DFT results

Calculations on the third transition state for Si–N bond cleavage by aqueous H$_2$PO$_4$⁻ in the silicon nitride cluster model Si(NH$_2$)(OH)$_2$-NHSiH$_3$ (3 further explicit waters, etchant at 1 mol/L, associative path; at this point: Si-N breaks) with ωB97M-V/SMD//B3LYP-D4 yield a bond order (Wiberg) of the Si–N linkage to the departing fragment of 0.17, a central Si atomic charge (IAO) of 1.89 e and an IAO charge q(N) of the leaving atom of -1.00 e.